Computed values

Crystal, Case, Method, Cleavage energy [J/m²]
tetragonal PbO, "free-standing 2D crystal, layer count 2", rev-vdW-DF2, 0.29